Simulation summary

When the initial uptake of tricarbonyl(trimethylenemethane)ruthenium after the inhibitor acetic acid (100 Pa; a layer with a one-molecule gap in each cell wherever it stays) on disordered RuO2 layer on Ru(0001), with 3.8 OH per nm² (a model of ruthenium's native oxide) versus amorphous SiO2 with 4.1 OH per nm² (p$_{precursor}$ = 10 Pa) is calculated with transition-state theory on r2SCAN+rVV10 (no better than guessing on published processes) (remark: this method missed its lab check on sticking probabilities; first steps on ideal surfaces, not a film's selectivity; one patch of a glass that a learned potential made; the reference surface relaxed to a lower form; the slab has a lower form; this approach missed its lab check on selectivity; uptake on oxidised Ru is rough), the log10 of the uptake rate on oxidised Ru over that on SiO2 (150 °C) is 3.2.